Computed values

We ran CAM-B3LYP on Ba$_{4}$SnGeBi$_{4}$ (Cm) (remark: doubtful: it includes the strain energy of another functional's geometry) and found that its energy relative to the composition-weighted average of Ba$_{2}$GeBi$_{2}$ and Ba$_{2}$SnBi$_{2}$ in their C2/m forms is 3.545 meV per atom.
We ran DFT-PBEsol on the (010) surface of RhNi$_{3}$Si$_{2}$ (Pmc2$_{1}$) (6.9 Å slab) and found that its surface formation energy is 2.45 J m-2.
When a neutral Ca-on-Au antisite (5-fold site) in Ca2Au3InGa4 (P-4m2) (30-atom cell) is calculated with DFT-PBEsol, the N(E) within ~0.4 eV of E$_{F}$ is 0.391 states/eV per atom.
We ran DFT-r2SCAN on Zr4CuP (P4/mcc) and found that its a-axis lattice constant is 6.499 Å and its unit-cell edge length c is 5.355 Å.